DFT results

LuCs3I6 (#5) by r2SCAN+rVV10 → crystallographic density Dx 3.93 g/cc, energy relative to the most stable decomposition products 102 meV/atom, cohesive energy 3.20 eV/atom [observed: LuCs3I6 (phase not stated): density 4.8 g/cm³ (Ce-doped)]
ThGeTe (#62) by r2SCAN+rVV10 → formation energy -1.13 eV/atom
Cs2I (I41/amd) by GGA-PBE → V/N 81.8 A^3/atom
AuBiI4 (#10) by GGA-PBE → net magnetic moment μ 0.00 μ_B/atom
Mg2InO5B (#6) by r²SCAN → V/N 10.4 A^3/atom
MgMn5Te8 (P-3m1) by r2SCAN+rVV10 → formation energy -0.47 eV/atom
Y2Ca3Te6 (#166) by HSE → calculated direct band gap 2.48 eV
Cs2SnGeF6 (Pm) by rev-vdW-DF2 → crystallographic density Dx 4.06 g/cc
Bi2YLu (#166) by GGA-PBE → V/N 31.0 A^3/atom
CoAsP2 (#71) by r2SCAN+rVV10 → V/N 15.1 A^3/atom
Cu3TaSe2S2 (Cmm2) by r²SCAN → net magnetic moment μ 0.00 μ_B/atom
Ni2Mg3CuO6 (#12) by r2SCAN+U → crystallographic density Dx 5.20 g/cc, energy relative to the most stable decomposition products 50 meV/atom
SnTl2S3 (#11) by r²SCAN → crystallographic density Dx 6.56 g/cc, energy relative to the most stable decomposition products 13 meV/atom, cohesive energy 3.20 eV/atom [observed: SnTl2S3 (monoclinic, C2/m): density 6.27 g/cm³]
orthorhombic YMO (#62) by HSE → lowering of the HSE06 energy gap when all spins are set parallel 0.79 eV, HSE06 energy gap of the FM spin configuration 1.91 eV
Al2Co3Fe (#164) by r²SCAN → formation energy -0.41 eV/atom
Mn2CrBrCl5 (Pmn21) by r2SCAN+U+rVV10 → net magnetic moment μ 0.00 μ_B/atom